formula  symmetry  functional  D(EF) [per eV per atom]
Ge₄InLa₄Rh  C2/m  r2SCAN meta-GGA  0.53